{"compound": "monoclinic ZrO2", "space_group": "P21/c", "system": "Cl–Mg complex (Cl_O–Mg_Zr), charge -2, spin 1/2, on the O site with 3 Zr at a mean 2.09 Å, about C1 symmetry, nucleus: Zr with 7 O at 2.04 to 2.30 Å, 5.63 Å from the atom with the most spin", "method": "PBEsol on HSE06 geometries", "remark": "not checked against measurements", "quadrupolar coupling constant of ⁹¹Zr [MHz]": -24.2}